Calculated properties

With GGA-PBEsol, we obtain for MgHgTe2 (#31) (+1.5% strain applied along the [010] axis) an average volume per atom of 34 Å³/atom.